Calculated properties

CoAu (space group P4/mmm), (110) surface, 7.8 Å film by PET-OMat-S (machine-learned potential) → surface energy σ 1.31 J/m2
TiN (001), film 4.2 angstroms in thickness by LDA (VWN) (remark: doubtful: it includes the strain energy of another functional's geometry) → surface energy σ 1.79 J/m2
ordered Sn<sub>0.5</sub>Ge<sub>0.5</sub>Te (110) (space group P4/mmm), film 6.1 angstroms in thickness by MACE-MPA-0 (machine-learned potential) → surface energy σ 0.09 J/m2
TaAs<sub>2</sub> (110) (space group C2/m), film 9.5 angstroms in thickness by DFT (PBE) → surface energy σ 1.33 J/m2